First-principles data

| formula | space group | functional | result |
|---|---|---|---|
| In3Al2P4Sb | Imm2 | PET-OMAD-S (machine-learned potential) | isotropic shear modulus μ (Hill approximation) 29.54 GPa; Young's modulus (Voigt–Reuss–Hill average) 76.98 GPa; Poisson's ratio (Hill) 0.303; Vickers hardness H_V from an empirical formula 4.460 GPa; longitudinal wave velocity of the polycrystalline aggregate 4.930 km s⁻¹; shear sound speed (polycrystalline) 2.620 km s⁻¹ |
| Cs2MoOF5 | I4mm, tetragonal | PBEsol0 | isotropic shear modulus μ (Hill approximation) 5.60 GPa; Young's modulus (Voigt–Reuss–Hill average) 14.93 GPa; elastic stiffness constant C11 23.61 GPa; elastic stiffness constant C12 11.31 GPa; elastic stiffness constant C13 10.91 GPa; elastic stiffness constant C33 20.67 GPa |
| Sr3Al | P4/mmm | PET-OMAD-S (machine-learned potential) | isotropic shear modulus μ (Hill approximation) 11.85 GPa; Young's modulus (Voigt–Reuss–Hill average) 28.69 GPa; elastic stiffness constant C11 34.51 GPa; elastic stiffness constant C12 7.55 GPa; elastic stiffness constant C13 11.56 GPa; elastic stiffness constant C33 20.75 GPa |
| ZnSnBr6 | R-3, rhombohedral | PET-MAD-S 1.6+D3(BJ) (machine-learned potential) | isotropic shear modulus μ (Hill approximation) 18.32 GPa; Young's modulus (Voigt–Reuss–Hill average) 46.48 GPa; elastic stiffness constant C11 53.21 GPa; elastic stiffness constant C12 17.58 GPa; elastic stiffness constant C13 23.18 GPa; elastic stiffness constant C33 71.29 GPa |
| CsRbLi4P2 | Pmm2 | PET-MAD-S 1.6+D3(BJ) (machine-learned potential) | isotropic shear modulus μ (Hill approximation) 15.13 GPa; Young's modulus (Voigt–Reuss–Hill average) 37.11 GPa; maximum zone-centre vibrational frequency of the computational cell 493.0 cm-1; Poisson's ratio (Hill) 0.226; longitudinal wave velocity of the polycrystalline aggregate 3.965 km s⁻¹; shear sound speed (polycrystalline) 2.358 km s⁻¹ |
| YNaSSe | Cmmm, orthorhombic | MACE-MPA-0 (machine-learned potential) | isotropic shear modulus μ (Hill approximation) 31.44 GPa; Young's modulus (Voigt–Reuss–Hill average) 78.45 GPa; Poisson's ratio (Hill) 0.248; longitudinal wave velocity of the polycrystalline aggregate 4.965 km s⁻¹; shear sound speed (polycrystalline) 2.875 km s⁻¹; Debye temperature derived from elastic moduli 327.9 K |
| Cu4Zr2Se3S3 | Cm, monoclinic | PET-OMAD-S+D3(BJ) (machine-learned potential) | isotropic shear modulus μ (Hill approximation) 25.79 GPa; Young's modulus (Voigt–Reuss–Hill average) 68.07 GPa; maximum zone-centre vibrational frequency of the computational cell 363.0 cm-1; mixing energy relative to Cu2ZrS3 and Cu2ZrSe3 in the C2/m structure 11.59 meV per atom; Poisson's ratio (Hill) 0.320; longitudinal wave velocity of the polycrystalline aggregate 4.072 km s⁻¹ |
| ZrTi2CuIn2 | I4/mmm | PET-OMat-S (machine-learned potential) | isotropic shear modulus μ (Hill approximation) 38.34 GPa; Young's modulus (Voigt–Reuss–Hill average) 101.6 GPa; elastic stiffness constant C11 138.3 GPa; elastic stiffness constant C12 71.90 GPa; elastic stiffness constant C13 79.25 GPa; elastic stiffness constant C33 131.9 GPa |
| TiAlSi | P-62m, hexagonal | PET-OMAD-S (machine-learned potential) | isotropic shear modulus μ (Hill approximation) 64.48 GPa; Young's modulus (Voigt–Reuss–Hill average) 166.0 GPa; elastic stiffness constant C11 223.3 GPa; elastic stiffness constant C12 100.2 GPa; elastic stiffness constant C13 81.77 GPa; elastic stiffness constant C33 200.2 GPa |
| CsSnSbBr6 | P312, trigonal | MACE-MPA-0 (machine-learned potential) | isotropic shear modulus μ (Hill approximation) 2.66 GPa; Young's modulus (Voigt–Reuss–Hill average) 7.23 GPa; elastic stiffness constant C11 14.56 GPa; elastic stiffness constant C12 9.43 GPa; elastic stiffness constant C13 5.32 GPa; elastic stiffness constant C33 10.06 GPa |
| Ga5Al3Sb7As | Pm, monoclinic | PET-OMAD-S (machine-learned potential) | isotropic shear modulus μ (Hill approximation) 28.44 GPa; Young's modulus (Voigt–Reuss–Hill average) 71.93 GPa; maximum zone-centre vibrational frequency of the computational cell 328.8 cm-1; mixing energy relative to Ga5Al3Sb8 and Ga5Al3As8 in the Amm2 structure 14.68 meV per atom; Poisson's ratio (Hill) 0.265; Vickers hardness H_V from an empirical formula 4.294 GPa |
| ScPdCu4 | F-43m, cubic | PET-OMat-S (machine-learned potential) | isotropic shear modulus μ (Hill approximation) 42.58 GPa; Young's modulus (Voigt–Reuss–Hill average) 114.9 GPa; elastic stiffness constant C11 181.6 GPa; elastic stiffness constant C12 100.1 GPa; elastic stiffness constant C44 43.84 GPa; maximum zone-centre vibrational frequency of the computational cell 326.8 cm-1 |
| MgCaO2 | Pmmn, orthorhombic | r2SCAN | isotropic shear modulus μ (Hill approximation) 92.69 GPa; Young's modulus (Voigt–Reuss–Hill average) 226.7 GPa; Poisson's ratio (Hill) 0.223; longitudinal wave velocity of the polycrystalline aggregate 8.686 km s⁻¹; shear sound speed (polycrystalline) 5.186 km s⁻¹ |
| Mg4LaSi3 | P4/mmm, tetragonal | PET-MAD-S 1.6 (machine-learned potential) | isotropic shear modulus μ (Hill approximation) 42.92 GPa; Young's modulus (Voigt–Reuss–Hill average) 104.9 GPa; elastic stiffness constant C11 128.3 GPa; elastic stiffness constant C12 31.74 GPa; elastic stiffness constant C13 34.71 GPa; elastic stiffness constant C33 107.9 GPa |
| ZrNiAgAl | P-3m1, trigonal | PET-OMat-S (machine-learned potential) | isotropic shear modulus μ (Hill approximation) 49.22 GPa; Young's modulus (Voigt–Reuss–Hill average) 130.1 GPa; elastic stiffness constant C11 195.1 GPa; elastic stiffness constant C12 93.56 GPa; elastic stiffness constant C13 81.83 GPa; elastic stiffness constant C33 189.9 GPa |
| BaMg2Sb2 | Fddd, orthorhombic | r2SCAN | isotropic shear modulus μ (Hill approximation) 18.82 GPa; Young's modulus (Voigt–Reuss–Hill average) 48.48 GPa; Poisson's ratio (Hill) 0.288; longitudinal wave velocity of the polycrystalline aggregate 3.842 km s⁻¹; shear sound speed (polycrystalline) 2.096 km s⁻¹ |
| NaAgMgSiTe4 | I-4, tetragonal | PBEsol | isotropic shear modulus μ (Hill approximation) 7.46 GPa; Young's modulus (Voigt–Reuss–Hill average) 20.75 GPa; elastic stiffness constant C11 49.50 GPa; elastic stiffness constant C12 31.35 GPa; elastic stiffness constant C13 29.25 GPa |
| NiPtAs4 | P2_1/c, monoclinic | SevenNet-l3i5 (machine-learned potential) | isotropic shear modulus μ (Hill approximation) 43.50 GPa; Young's modulus (Voigt–Reuss–Hill average) 117.1 GPa; maximum zone-centre vibrational frequency of the computational cell 246.1 cm-1; mixing energy relative to PtAs2 and NiAs2 in the Pa-3 structure 2.356 meV per atom; Poisson's ratio (Hill) 0.346; longitudinal wave velocity of the polycrystalline aggregate 4.587 km s⁻¹ |
| CdSnPSb | I2_12_12_1, orthorhombic | PET-OMAD-S (machine-learned potential) | isotropic shear modulus μ (Hill approximation) 19.60 GPa; Young's modulus (Voigt–Reuss–Hill average) 51.90 GPa; Poisson's ratio (Hill) 0.324; longitudinal wave velocity of the polycrystalline aggregate 3.718 km s⁻¹; shear sound speed (polycrystalline) 1.896 km s⁻¹; Debye temperature derived from elastic moduli 205.3 K |
| PbCdSSe | P3m1, trigonal | PET-OMAD-S (machine-learned potential) | isotropic shear modulus μ (Hill approximation) 16.45 GPa; Young's modulus (Voigt–Reuss–Hill average) 44.02 GPa; elastic stiffness constant C11 71.18 GPa; elastic stiffness constant C12 31.49 GPa; elastic stiffness constant C13 32.95 GPa; elastic stiffness constant C33 70.87 GPa |
| K4InI5 | I4/m | PET-MAD-S 1.6+D3(BJ) (machine-learned potential) | isotropic shear modulus μ (Hill approximation) 6.69 GPa; Young's modulus (Voigt–Reuss–Hill average) 17.30 GPa; elastic stiffness constant C11 31.51 GPa; elastic stiffness constant C12 7.25 GPa; elastic stiffness constant C13 2.49 GPa; elastic stiffness constant C33 37.29 GPa |
| CaAg2SiSe3S | P1, triclinic | MACE-MPA-0 (machine-learned potential) | isotropic shear modulus μ (Hill approximation) 9.69 GPa; Young's modulus (Voigt–Reuss–Hill average) 24.65 GPa; maximum zone-centre vibrational frequency of the computational cell 461.0 cm-1; Poisson's ratio (Hill) 0.272; longitudinal wave velocity of the polycrystalline aggregate 2.602 km s⁻¹; shear sound speed (polycrystalline) 1.455 km s⁻¹ |
| FePd3 | I4/mmm, tetragonal | SevenNet-l3i5 (machine-learned potential) | isotropic shear modulus μ (Hill approximation) 47.37 GPa; Young's modulus (Voigt–Reuss–Hill average) 130.1 GPa; elastic stiffness constant C11 194.6 GPa; elastic stiffness constant C12 178.9 GPa; elastic stiffness constant C13 135.6 GPa; elastic stiffness constant C33 245.2 GPa |
| B3N2P | I-4m2, tetragonal | GAM | isotropic shear modulus μ (Hill approximation) 256.3 GPa; Young's modulus (Voigt–Reuss–Hill average) 574.6 GPa; elastic stiffness constant C11 575.6 GPa; elastic stiffness constant C12 38.50 GPa; elastic stiffness constant C13 120.0 GPa |
| Hf2ZrN4 | C2/m, monoclinic | PBEsol | isotropic shear modulus μ (Hill approximation) 123.3 GPa; Young's modulus (Voigt–Reuss–Hill average) 307.5 GPa; maximum zone-centre vibrational frequency of the computational cell 742.0 cm-1; mixing energy relative to Hf3N4 and Zr3N4 in the C2/m structure 2.717 meV per atom; Poisson's ratio (Hill) 0.247; longitudinal wave velocity of the polycrystalline aggregate 6.338 km s⁻¹ |
| K4H2ClBr | P2/m, monoclinic | PBEsol | isotropic shear modulus μ (Hill approximation) 8.69 GPa; Young's modulus (Voigt–Reuss–Hill average) 21.75 GPa; Poisson's ratio (Hill) 0.251; longitudinal wave velocity of the polycrystalline aggregate 3.571 km s⁻¹; shear sound speed (polycrystalline) 2.059 km s⁻¹ |
| LaTiPt2Al | I-4m2, tetragonal | MACE-MPA-0 (machine-learned potential) | isotropic shear modulus μ (Hill approximation) 24.59 GPa; Young's modulus (Voigt–Reuss–Hill average) 68.58 GPa; elastic stiffness constant C11 142.6 GPa; elastic stiffness constant C12 88.49 GPa; elastic stiffness constant C13 95.91 GPa; elastic stiffness constant C33 128.4 GPa |
| K2Ag2ThS4 | C2/m, monoclinic | SevenNet-l3i5 (machine-learned potential) | isotropic shear modulus μ (Hill approximation) 13.26 GPa; Young's modulus (Voigt–Reuss–Hill average) 34.83 GPa; Poisson's ratio (Hill) 0.313; longitudinal wave velocity of the polycrystalline aggregate 3.220 km s⁻¹; shear sound speed (polycrystalline) 1.680 km s⁻¹; Debye temperature derived from elastic moduli 189.7 K |
| Mo2PtNi | Cmmm, orthorhombic | MACE-MPA-0 (machine-learned potential) | isotropic shear modulus μ (Hill approximation) 112.5 GPa; Young's modulus (Voigt–Reuss–Hill average) 295.9 GPa; Poisson's ratio (Hill) 0.315; longitudinal wave velocity of the polycrystalline aggregate 5.705 km s⁻¹; shear sound speed (polycrystalline) 2.963 km s⁻¹; Debye temperature derived from elastic moduli 405.4 K |
| Co7In | Fm-3m, cubic | PET-OMat-S (machine-learned potential) | isotropic shear modulus μ (Hill approximation) 72.16 GPa; Young's modulus (Voigt–Reuss–Hill average) 189.4 GPa; elastic stiffness constant C11 222.5 GPa; elastic stiffness constant C12 140.9 GPa; elastic stiffness constant C44 105.7 GPa; Poisson's ratio (Hill) 0.312 |
| Ga5N2PSbAs | Cm | PET-MAD-S 1.6 (machine-learned potential) | isotropic shear modulus μ (Hill approximation) 49.44 GPa; Young's modulus (Voigt–Reuss–Hill average) 124.4 GPa; Poisson's ratio (Hill) 0.258; longitudinal wave velocity of the polycrystalline aggregate 5.212 km s⁻¹; shear sound speed (polycrystalline) 2.975 km s⁻¹; Debye temperature derived from elastic moduli 375.9 K |
| TaMoW8 | P-1 | EAM (force field) | isotropic shear modulus μ (Hill approximation) 143.3 GPa; Young's modulus (Voigt–Reuss–Hill average) 368.9 GPa; Poisson's ratio (Hill) 0.287; longitudinal wave velocity of the polycrystalline aggregate 5.150 km s⁻¹; shear sound speed (polycrystalline) 2.813 km s⁻¹; Debye temperature derived from elastic moduli 370.4 K |